Calculated properties

Crystal; Space group; System; Theory; Remark; Formation energy [eV/atom]
rhombohedral C2SiZr; R3m; -; LDA; -; 0.05
tetragonal O6Pb2TiZr; I4/m; -; PBEsol; -; -2.46
trigonal MoSe3TeTi; P3m1; -; PBE; doubtful: it includes the strain energy of another functional's geometry; -0.69
tetragonal MoN2Zr; P4/mmm; -; PW91; doubtful: it includes the strain energy of another functional's geometry; -0.94
NaNb4O5F; P4/mmm; -; SCAN; doubtful: it includes the strain energy of another functional's geometry; -2.54
CdSnSbBi; R3m; -; r²SCAN; doubtful: it includes the strain energy of another functional's geometry; 0.16
monoclinic GeO8Si2Zr; P2/m; -; PBE; -; -2.44
trigonal As3GaIn2; P3m1; -; PET-OMat-S (machine-learned potential); -; -0.24
PtNi3PbSi; P3m1; -; SevenNet-l3i5 (machine-learned potential); -; -0.18
Ti3MoSi8; P2/m; -; LAK; doubtful: it includes the strain energy of another functional's geometry; -0.25
rhombohedral ordered Sn0.375Ge0.0625Si0.5625; R3m; -; RPBE; -; 0.16
Li18Sn5Si3; P3m1; -; PBE; -; -0.31
HfS3SeV; -; 2D form; LDA; -; -1.16
orthorhombic GeNaNi3Si; Imm2; -; PBE; -; -0.32
Zn3S2Se; P3m1; -; rSCAN; -; -0.93
trigonal Mo4N6TiZr; P3m1; -; WC; doubtful: it includes the strain energy of another functional's geometry; -0.92